DFT results

Crystal	System	Method	Remark	Result
HfSSe (S-Hf-Se from the bottom) on HfS2 bilayer with the HfS2 layer on AbC and the HfSSe layer on BcA sites	stacking written from the bottom layer up, anion sites capitalized, lattice mismatch fully accommodated by strain	rev-vdW-DF2 with spin-orbit coupling	not checked against measurements	VBM at Γ relative to the vacuum level above -5.685 eV; share of the VBM partial charge density in layer 1 from the bottom 0.00 %; share of the VBM partial charge density in layer 2 from the bottom 100 %; E_CBM(M) − E_vac (top side) -5.399 eV; CBM weight on layer 1 from the bottom 65 %; CBM weight on layer 2 from the bottom 35 %
bilayer of GaSe-type Ga2SeTe (Te-Ga-Ga-Se from the bottom) on SnSe2 in AbC BaaB stacking	stacking written from the bottom layer up, anion sites capitalized, lattice mismatch fully accommodated by strain	r²SCAN+rVV10	not checked against measurements; rough, as the gap is nearly or fully closed	VBM at Γ relative to the vacuum level above -5.505 eV; share of the VBM partial charge density in layer 1 from the bottom 0.00 %; share of the VBM partial charge density in layer 2 from the bottom 100 %; E_CBM(M) − E_vac (top side) -5.489 eV; CBM weight on layer 1 from the bottom 98 %; CBM weight on layer 2 from the bottom 2 %
bilayer of GaSe-type Ga2SSe (Se-Ga-Ga-S from the bottom) on PtSe2 in AbC AccA stacking	stacking written from the bottom layer up, anion sites capitalized, lattice mismatch fully accommodated by strain	HSE06 on r²SCAN+rVV10 geometries	not checked against measurements	E_VBM relative to the top-surface vacuum level, at k = Γ + 0.21(K − Γ) -6.051 eV; share of the VBM partial charge density in layer 1 from the bottom 62 %; share of the VBM partial charge density in layer 2 from the bottom 38 %; EC − E_vac (vacuum above, CBM at k = Γ + 0.44(M − Γ)) -4.174 eV; CBM weight on layer 1 from the bottom 96 %; CBM weight on layer 2 from the bottom 4 %
bilayer of α-In2Se3-type In2Te3 (fourfold side up) on α-In2Se3-type In2Te3 (fourfold side down) in AbBcA BcAaB stacking	stacking written from the bottom layer up, anion sites capitalized	rev-vdW-DF2	not checked against measurements; a layer's own planes slip at some shifts, so it may keep its form only by symmetry	VB edge position relative to E_vac on the upper side -4.720 eV; conduction band minimum relative to the top vacuum level -4.411 eV
PtSe2/Al2Se3 heterobilayer with polar α-In2Se3-type Al2Se3	1×1 PtSe2 on the octahedral side of a 1×1 polar layer, the latter strained to match with its dipole pointing away from the interface	optB86b-vdW	not checked against measurements	VB edge position relative to E_vac on the upper side -5.791 eV; conduction band minimum relative to the top vacuum level -5.068 eV
bilayer of MoSiGeN4 (N-Si-N-Mo-N-Ge-N from the bottom) on WSi2N4 in AbBcBbA BaAcAaB stacking	stacking written from the bottom layer up, anion sites capitalized, lattice mismatch fully accommodated by strain	r²SCAN+rVV10	not checked against measurements	VBM at Γ relative to the vacuum level above -5.701 eV; share of the VBM partial charge density in layer 1 from the bottom 96 %; share of the VBM partial charge density in layer 2 from the bottom 4 %; conduction band minimum at K relative to the top vacuum level -4.265 eV; CBM weight on layer 1 from the bottom 0.00 %; CBM weight on layer 2 from the bottom 100 %
a bilayer of WSiGeN4 (N-Ge-N-W-N-Si-N from the bottom) on WSi2N4 in AbBcBbA CaAbAaC stacking	sites lettered from the bottom, anions in capitals, strained to a common lattice	DFT-LDA	not checked against measurements	VB edge position relative to E_vac on the upper side -4.801 eV; conduction band minimum relative to the top vacuum level -3.409 eV
bilayer of α-In2Se3-type Al2Te3 (fourfold side down) in AbBcA CbBaC stacking	stacking written from the bottom layer up, anion sites capitalized	rev-vdW-DF2	not checked against measurements; rough, as the gap is nearly or fully closed	VB edge position relative to E_vac on the upper side -5.702 eV; conduction band minimum relative to the top vacuum level -5.684 eV
In2Se2Te quintuple layer of α-In2Se3 type (Se-In-Te-In-Se from the top)	optimized from a polar initial structure, lower metal tetrahedrally and upper metal octahedrally coordinated	PBEsol with spin-orbit coupling	not checked against measurements; rough, as the gap is nearly or fully closed; another form is lower than the polar one	E_VBM relative to the top-surface vacuum level, at k = Γ + 0.08(K − Γ) -5.414 eV; E_CBM(0.08 Γ→K) − E_vac (top side) -5.353 eV
PtSSe (S-Pt-Se from the bottom) on ZrS2 bilayer with the ZrS2 layer on AbC and the PtSSe layer on BcA sites	stacking written from the bottom layer up, anion sites capitalized, lattice mismatch fully accommodated by strain	DFT-LDA	not checked against measurements	VB edge position relative to E_vac on the upper side -5.524 eV; conduction band minimum relative to the top vacuum level -4.866 eV
parallel bilayer of CdI2-type ZnBr2 on GaSe in AbbA CaB stacking	stacking written from the bottom layer up, anion sites capitalized, lattice mismatch fully accommodated by strain	optB86b-vdW	not checked against measurements	VB edge position relative to E_vac on the upper side -5.855 eV; conduction band minimum relative to the top vacuum level -3.956 eV
SnSe2/In2Te3 heterobilayer with polar α-In2Se3-type In2Te3	cells: 2×2 on √3×√3, twist: 30°, polar layer: strained to match, dipole toward SnSe2, fourfold side at the interface	rev-vdW-DF2 with spin-orbit coupling	not checked against measurements; rough, as the gap is nearly or fully closed	valence band maximum relative to the vacuum above (at 0.50 of the way from Γ to K in the supercell's folded zone) -5.431 eV; share of the VBM partial charge density in layer 1 from the bottom 100 %; share of the VBM partial charge density in layer 2 from the bottom 0.00 %; conduction band minimum relative to the vacuum above (at 0.17 of the way from Γ to M in the supercell's folded zone) -5.436 eV; CBM weight on layer 1 from the bottom 98 %; CBM weight on layer 2 from the bottom 2 %
1L GaInTe3 (α-In2Se3 prototype, bottom→top Te-Ga-Te-In-Te)	optimized from a polar initial structure, lower metal tetrahedrally and upper metal octahedrally coordinated	GGA-PBEsol	not checked against measurements	VB edge position relative to E_vac on the upper side -5.302 eV; conduction band minimum relative to the top vacuum level -5.116 eV
antiparallel bilayer of CdI2-type ZnBr2 on PtSe2 with AbC AcB stacking	stacking written from the bottom layer up, anion sites capitalized, lattice mismatch fully accommodated by strain	optB86b-vdW	not checked against measurements	VB edge position relative to E_vac on the upper side -5.610 eV; conduction band minimum relative to the top vacuum level -4.253 eV
a bilayer of SnSSe (Se-Sn-S from the bottom) on PtSe2 in AbC AcB stacking	sites lettered from the bottom, anions in capitals, strained to a common lattice	rev-vdW-DF2	not checked against measurements	VB edge position relative to E_vac on the upper side -5.885 eV; conduction band minimum relative to the top vacuum level -5.670 eV
ZrS2 under HfSSe (Se-Hf-S from the bottom), AbC AcB-stacked bilayer	stacking written from the bottom layer up, anion sites capitalized, lattice mismatch fully accommodated by strain	DFT-LDA	not checked against measurements	VB edge position relative to E_vac on the upper side -5.766 eV; conduction band minimum relative to the top vacuum level -5.394 eV